Computed values

We ran GGA-PBE on CuSn4 (space group Ccce, orthorhombic) (biaxial ε∥ = +1.5%, (010) plane) and found that its volume is 25.1 Å³/atom.